Compound; Symmetry; System; Theory; Largest shift of a host atom [Å]
HfZrCN; P4/mmm; neutral B interstitial, 32-atom cell; DFT (PBEsol); 0.445